DFT results

Cd4ZnS4Se (100) surface (Imm2, No. 44), 8.1 Å slab by DFT-LDA → electron affinity (EA) 4.47 eV
GaAl4PSb4 (100) surface (Imm2, No. 44), 8.5 Å slab by TASK → electron affinity (EA) 3.66 eV
LaZnPO (100) surface (P4/nmm, No. 129), 8.0 Å slab by N12-SX → electron affinity (EA) 1.97 eV
Tl2Pd3Se4 (110) surface (Fmmm, No. 69), 10.8 Å slab by DFT (PBEsol) → electron affinity (EA) 4.80 eV
FrLi2As, (010) film, about 14 Å thick (on the ordered crystal's own axes), with In for the outermost Li by HSEsol → electron affinity (EA) 3.08 eV
ZrSn4S10, two-dimensional (2D) nanosheet by DFT (PBEsol) → electron affinity (EA) 5.73 eV
Ra2GeO4 (001) surface (I4/mmm, No. 139), 6.7 Å slab by DFT (PBEsol) → electron affinity (EA) 1.09 eV
K2YO6I (110) surface (Fm-3m, No. 225), 8.7 Å slab by DFT (PBEsol) → electron affinity (EA) 4.17 eV